Computed values

When Ag4TeS5 in I4/m is calculated with DFT-PBEsol, the formation energy from the elements is 0.0 eV per atom.

We ran DFT-HSE06 on Ra substituting for Rb in RbKCl2 in Fm-3m (1 in 8) and found that its calculated largest energy gap near the Fermi level is 5.957 eV and its calculated E_LUMO − E_HOMO is 0.000 eV.